| compound | system | theory | remark | electronic reaction energy ΔEr [eV] | ΔG at 200 °C with each gas at 1 bar [eV] | ΔG at 300 °C with each gas at 1 bar [eV] | ΔG at 400 °C with each gas at 1 bar [eV] |
|---|---|---|---|---|---|---|---|
| reaction Co(iPr-amd)2(g) → Co(s) + HiPr-amd(g) + CH3CH(CH3)NCCH2(g) + CH3CN(g) + 1/2 C2H4(g) + H2(g) | HiPr-amd: N,N'-diisopropylacetamidine, iPr-amd: N,N'-diisopropylacetamidinate | optB88-vdW//rev-vdW-DF2 | this method missed its lab check, putting depositions too far uphill | 2.28 | -0.98 | -1.57 | -2.16 |